Simulation summary

At the r2SCAN+U shifted to the HSE06 gap level, Rb2KVF6 (C2/m) shows a photon energy hν at the 1 per micron onset of direct absorption of 7.57 eV, a calculated blueshift of the absorption onset from the bandgap of 3.89 eV, a photon energy hν at the 10 per micron onset of direct absorption of 7.67 eV, an optical absorption coefficient for vertical transitions at a wavelength of 589 nm of 0.00 per μm and a maximum theoretical PV efficiency for a 0.5-micrometer-thick absorber (direct absorption only) of 0.1 %. At the r2SCAN+U+rVV10 level, Na$_6$Mn$_3$Br$_{14}$ (P3) shows a spin splitting between the valence band edges of 0.18 eV and an opposite-spin conduction band edge above the CBM of 2.27 eV. At the r2SCAN meta-GGA level, LiAm$_5$Se$_8$ (I$\bar{4}$) shows a magnetization of 1.02 T and a spin polarisation at the Fermi level of 100 %. According to r2SCAN+SOC, LaWBO$_6$ (P2$_1$) has a r²SCAN bandgap including SOC of 4.35 eV.